r²SCAN+D3(BJ) gives HgLaO6I in P312, No. 149 an average electron effective mass of 0.53 mₑ. v2-sregTM predicts that SrCa3Te2S2 in Cmmm (remark: doubtful) has an average electron effective mass of 0.36 mₑ. r²SCAN-L gives RhHgTlI6 in P312, No. 149 an average electron effective mass of 0.59 mₑ. HSEsol gives ordered In0.2Ga0.8P in R3m, No. 160 an average electron effective mass of 0.32 mₑ. LDA predicts that GaAl4BAs6 in Cm has an average electron effective mass of 0.12 mₑ. vdW-DF2 gives ordered Al0.25Ga0.75O in P1, No. 1 an average electron effective mass of 0.24 mₑ. PBEsol predicts that PdBa2H4 in I4/mmm, No. 139 has an average electron effective mass of 0.57 mₑ. r2SCAN gives SnPb4Te5 in I4/mmm, No. 139 an average electron effective mass of 0.15 mₑ. r²SCAN+D3(BJ)-ATM predicts that MgSrOTe in P63mc, No. 186 has an average electron effective mass of 0.31 mₑ. TASK gives Al2InP2As in Cm, No. 8 an average electron effective mass of 0.33 mₑ. LDA gives ordered CaMg1.5Cd0.5Sb2 in Cm, No. 8 (remark: doubtful) an average electron effective mass of 0.28 mₑ. PBEsol predicts that SrCs2Se2O8 in R-3m, No. 166 has an average electron effective mass of 0.50 mₑ. r2SCAN predicts that MgBe2ZnSe4 in P-42m has an average electron effective mass of 0.24 mₑ. PBEsol predicts that SnCaAg2Se4 in I-42m, No. 121 has an average electron effective mass of 0.10 mₑ. rVV10 gives CrW2Se4Te2 in P3m1, No. 156 (remark: not the ground state; doubtful) an average electron effective mass of 1.75 mₑ. r2SCAN gives TlSr2IO6 in R3, No. 146 an average electron effective mass of 1.01 mₑ. PBEsol gives ordered MgSe0.75Te0.25 in Cm, No. 8 an average electron effective mass of 0.19 mₑ. MS2 predicts that CoTaSi in F-43m, No. 216 has an average electron effective mass of 1.50 mₑ. r2SCAN gives Ga3B2P5 in Imm2, No. 44 (remark: doubtful) an average electron effective mass of 0.36 mₑ. rev-vdW-DF2 gives K2SnPbF6 in Pm (remark: doubtful) an average electron effective mass of 0.89 mₑ. AM05 predicts that AgBC4P4 in P-43m, No. 215 has an average electron effective mass of 1.90 mₑ. rMGGAC predicts that YLi2SbSe4 in P2/m, No. 10 has an average electron effective mass of 0.42 mₑ. HSE06 predicts that BaLiOH in P4/nmm, No. 129 has an average electron effective mass of 0.47 mₑ. r2SCAN predicts that CdC2N2Se2 in C2/c, No. 15 has an average electron effective mass of 1.21 mₑ.